Formula; Symmetry; Method; Result
NaScSi2O6; C2/c; r2SCAN with spin–orbit coupling; "magnitude of the valence-band spin splitting 0.00 meV; spin-splitting coefficient αVB 0.00 eV Å; conduction-band spin splitting 0.00 meV; conduction-band spin-splitting coefficient α 0.00 eV Å"
RbNa3Au2Sb2; Pm; r2SCAN with spin–orbit coupling; "magnitude of the valence-band spin splitting 8 meV; spin-splitting coefficient αVB 0.24 eV Å; conduction-band spin splitting 11 meV; conduction-band spin-splitting coefficient α 0.77 eV Å"
NaHfAsSe; R3m; r2SCAN with spin–orbit coupling; "magnitude of the valence-band spin splitting 0.00 meV; conduction-band spin splitting 27 meV; conduction-band spin-splitting coefficient α 0.57 eV Å"
Ba6RhP2Cl3; C2/m; r2SCAN with spin–orbit coupling; "magnitude of the valence-band spin splitting 0.00 meV; spin-splitting coefficient αVB 0.00 eV Å; conduction-band spin splitting 0.00 meV; conduction-band spin-splitting coefficient α 0.00 eV Å"
Na6HCl5; C2/m; r2SCAN with spin–orbit coupling; "magnitude of the valence-band spin splitting 0.00 meV; spin-splitting coefficient αVB 0.00 eV Å; conduction-band spin splitting 0.00 meV; conduction-band spin-splitting coefficient α 0.00 eV Å"
C20H18F8I2N4O2; P-1; r2SCAN with spin–orbit coupling; "magnitude of the valence-band spin splitting 0.00 meV; spin-splitting coefficient αVB 0.00 eV Å; conduction-band spin splitting 0.00 meV; conduction-band spin-splitting coefficient α 0.00 eV Å"
PbBeGeO4; Cm; r2SCAN with spin–orbit coupling; "magnitude of the valence-band spin splitting 21 meV; conduction-band spin splitting 280 meV; conduction-band spin-splitting coefficient α 0.89 eV Å"
Pb4Zr2Ta2O13; P1; r2SCAN with spin–orbit coupling; "magnitude of the valence-band spin splitting 4 meV; spin-splitting coefficient αVB 0.12 eV Å; conduction-band spin splitting 2 meV; conduction-band spin-splitting coefficient α 0.14 eV Å"
spinel cadmium indate; -; r2SCAN with spin–orbit coupling; "magnitude of the valence-band spin splitting 0.00 meV; spin-splitting coefficient αVB 0.00 eV Å; conduction-band spin splitting 0.00 meV; conduction-band spin-splitting coefficient α 0.00 eV Å"
C15H18ClNO; P21; r2SCAN with spin–orbit coupling; "magnitude of the valence-band spin splitting 0.00 meV; conduction-band spin splitting 0.00 meV"
C10H10BiBr5N2; P-1; r2SCAN with spin–orbit coupling; "magnitude of the valence-band spin splitting 0.00 meV; spin-splitting coefficient αVB 0.00 eV Å; conduction-band spin splitting 0.00 meV; conduction-band spin-splitting coefficient α 0.00 eV Å"
C12H13NO6; P-1; r2SCAN with spin–orbit coupling; "magnitude of the valence-band spin splitting 0.00 meV; spin-splitting coefficient αVB 0.00 eV Å; conduction-band spin splitting 0.00 meV; conduction-band spin-splitting coefficient α 0.00 eV Å"
Cs6SF4; Cmcm; r2SCAN with spin–orbit coupling; "magnitude of the valence-band spin splitting 0.00 meV; spin-splitting coefficient αVB 0.00 eV Å; conduction-band spin splitting 0.00 meV; conduction-band spin-splitting coefficient α 0.00 eV Å"
Cs2HgI4; P21/m; r2SCAN with spin–orbit coupling; "magnitude of the valence-band spin splitting 0.00 meV; spin-splitting coefficient αVB 0.00 eV Å; conduction-band spin splitting 0.00 meV; conduction-band spin-splitting coefficient α 0.00 eV Å"
AgBiP2O7; P21/c; r2SCAN with spin–orbit coupling; "magnitude of the valence-band spin splitting 0.00 meV; spin-splitting coefficient αVB 0.00 eV Å; conduction-band spin splitting 0.00 meV; conduction-band spin-splitting coefficient α 0.00 eV Å"
C36H16N4O2; P-1; r2SCAN with spin–orbit coupling; "magnitude of the valence-band spin splitting 0.00 meV; spin-splitting coefficient αVB 0.00 eV Å; conduction-band spin splitting 0.00 meV; conduction-band spin-splitting coefficient α 0.00 eV Å"
Sr2AlHO3; I4mm; r2SCAN with spin–orbit coupling; "magnitude of the valence-band spin splitting 0.00 meV; conduction-band spin splitting 0.00 meV"
RbK3Ag2Bi2; Pm; r2SCAN with spin–orbit coupling; "magnitude of the valence-band spin splitting 28 meV; conduction-band spin splitting 0.00 meV; conduction-band spin-splitting coefficient α 0.18 eV Å"
Ge7Si9; Pm; r2SCAN with spin–orbit coupling; "magnitude of the valence-band spin splitting 0.00 meV; conduction-band spin splitting 1 meV"
Sc(HPO4)(H2PO4)·H2O; P21/c; r2SCAN with spin–orbit coupling; "magnitude of the valence-band spin splitting 0.00 meV; spin-splitting coefficient αVB 0.00 eV Å; conduction-band spin splitting 0.00 meV; conduction-band spin-splitting coefficient α 0.00 eV Å"
RuSbAs; Pmn21; r2SCAN with spin–orbit coupling; "magnitude of the valence-band spin splitting 74 meV; conduction-band spin splitting 47 meV"
KNbO(P2O7); P21/c; r2SCAN with spin–orbit coupling; "magnitude of the valence-band spin splitting 0.00 meV; spin-splitting coefficient αVB 0.00 eV Å; conduction-band spin splitting 0.00 meV; conduction-band spin-splitting coefficient α 0.00 eV Å"
SrCa5Br12; C2/m; r2SCAN with spin–orbit coupling; "magnitude of the valence-band spin splitting 0.00 meV; spin-splitting coefficient αVB 0.00 eV Å; conduction-band spin splitting 0.00 meV; conduction-band spin-splitting coefficient α 0.00 eV Å"
beta-potassium bismuth sulfide; -; r2SCAN with spin–orbit coupling; "magnitude of the valence-band spin splitting 0.00 meV; spin-splitting coefficient αVB 0.00 eV Å; conduction-band spin splitting 0.00 meV; conduction-band spin-splitting coefficient α 0.00 eV Å"
K2ZnGeTe4; I-42m; r2SCAN with spin–orbit coupling; "magnitude of the valence-band spin splitting 0.00 meV; conduction-band spin splitting 3 meV; conduction-band spin-splitting coefficient α 0.15 eV Å"
CsZn4Sb3O12; R3; r2SCAN with spin–orbit coupling; "magnitude of the valence-band spin splitting 0.00 meV; conduction-band spin splitting 0.00 meV"
BaTh(PO4)2; C2; r2SCAN with spin–orbit coupling; "magnitude of the valence-band spin splitting 16 meV; spin-splitting coefficient αVB 0.16 eV Å; conduction-band spin splitting 67 meV"
Sr3Ga2ZrO8; P-3m1; r2SCAN with spin–orbit coupling; "magnitude of the valence-band spin splitting 0.00 meV; spin-splitting coefficient αVB 0.00 eV Å; conduction-band spin splitting 0.00 meV; conduction-band spin-splitting coefficient α 0.00 eV Å"
K2MgPt2O6; C2/m; r2SCAN with spin–orbit coupling; "magnitude of the valence-band spin splitting 0.00 meV; spin-splitting coefficient αVB 0.00 eV Å; conduction-band spin splitting 0.00 meV; conduction-band spin-splitting coefficient α 0.00 eV Å"
RbPt2Se3; R-3m; r2SCAN with spin–orbit coupling; "magnitude of the valence-band spin splitting 0.00 meV; spin-splitting coefficient αVB 0.00 eV Å; conduction-band spin splitting 0.00 meV; conduction-band spin-splitting coefficient α 0.00 eV Å"
potassium plumbate (K2PbO3); Cmc21; r2SCAN with spin–orbit coupling; "magnitude of the valence-band spin splitting 6 meV; conduction-band spin splitting 0.00 meV"
2H delafossite copper gallium oxide; -; r2SCAN with spin–orbit coupling; "magnitude of the valence-band spin splitting 0.00 meV; spin-splitting coefficient αVB 0.00 eV Å; conduction-band spin splitting 0.00 meV; conduction-band spin-splitting coefficient α 0.00 eV Å"